{"compound": "Ag3Te", "space_group": "Pm-3m", "system": "(111) facet, 9.8 Å slab", "method": "MS-PBEl", "density of states within about 0.2 eV of the Fermi level [states/eV per atom]": 0.225}
{"compound": "Y4Co4Ga", "space_group": "C2/m", "method": "GGA-PBEsol", "density of states within about 0.2 eV of the Fermi level [states/eV per atom]": 0.985}